| Compound | Symmetry | System | Theory | Remark | Result |
|---|---|---|---|---|---|
| bixbyite In2O3 | - | V_O center, charge +1, spin 1/2, about C1 symmetry, nucleus: In with 6 O at 2.12 to 2.23 Å, 6.75 Å from the atom with the most spin | r2SCAN on HSE06 geometries | probably depends on the cell's size | CQ(¹¹⁵In) -105 MHz; local spin population from Voronoi analysis 0.007 electrons |
| monoclinic ZnGaInO4 | P2/m | Ag_Ga center, Ga and Zn ordered in rows, charge +1, spin 1/2, about Cs symmetry, nucleus: In with 6 O at 2.13 to 2.23 Å, 4.86 Å from the atom with the most spin, mean of 2 alike | PBEsol on HSE06 geometries | the sign means little, as η is near 1 | CQ(¹¹⁵In) 151 MHz |